SnSi4Ge3C2 (Imm2) by DFT-r2SCAN -> mean distance from C to its 4 nearest neighbours 2.046 Å